Simulation summary

DFT-r2SCAN run on Mg2Ni2Zn (P4/mbm) finished: imaginary part of the interband dielectric function at 0.5 eV = 22, imaginary part of the interband dielectric function at 0.75 eV = 17, imaginary part of the interband dielectric function at 1 eV = 25, imaginary part of the interband dielectric function at 1.25 eV = 23, imaginary part of the interband dielectric function at 1.5 eV = 18, imaginary part of the interband dielectric function at 2 eV = 17
DFT-r2SCAN run on BaAuSn2 (Cmcm, orthorhombic) finished: imaginary part of the interband dielectric function at 3 eV = 19, imaginary part of the interband dielectric function at 5 eV = 4.8
DFT-r2SCAN run on Mo6SbS8 (R-3, rhombohedral) finished: imaginary part of the interband dielectric function at 3 eV = 17, imaginary part of the interband dielectric function at 5 eV = 11
DFT-r2SCAN run on VMo2Cr (Fm-3m, cubic) finished: imaginary part of the interband dielectric function at 0.5 eV = 59, imaginary part of the interband dielectric function at 0.75 eV = 45, imaginary part of the interband dielectric function at 1 eV = 48, imaginary part of the interband dielectric function at 1.25 eV = 40, imaginary part of the interband dielectric function at 1.5 eV = 33, imaginary part of the interband dielectric function at 2 eV = 33
DFT-r2SCAN run on CoNiCuSi (F-43m, cubic) finished: imaginary part of the interband dielectric function at 3 eV = 8.6, imaginary part of the interband dielectric function at 5 eV = 7.2
DFT-r2SCAN run on Ag2BiO3 (Pnna) finished: imaginary part of the interband dielectric function at 0.5 eV = 13, imaginary part of the interband dielectric function at 0.75 eV = 8.3, imaginary part of the interband dielectric function at 1 eV = 8.4, imaginary part of the interband dielectric function at 1.25 eV = 6.1, imaginary part of the interband dielectric function at 1.5 eV = 4.2, imaginary part of the interband dielectric function at 2 eV = 3.5
DFT-r2SCAN run on InGa4Al (C2/m) finished: imaginary part of the interband dielectric function at 0.5 eV = 145, imaginary part of the interband dielectric function at 0.75 eV = 101, imaginary part of the interband dielectric function at 1 eV = 100, imaginary part of the interband dielectric function at 1.25 eV = 72, imaginary part of the interband dielectric function at 1.5 eV = 48, imaginary part of the interband dielectric function at 2 eV = 32
DFT-r2SCAN run on Pd8In2Al (Immm, orthorhombic) finished: imaginary part of the interband dielectric function at 0.5 eV = 79, imaginary part of the interband dielectric function at 0.75 eV = 43, imaginary part of the interband dielectric function at 1 eV = 32, imaginary part of the interband dielectric function at 1.25 eV = 28, imaginary part of the interband dielectric function at 1.5 eV = 25, imaginary part of the interband dielectric function at 2 eV = 15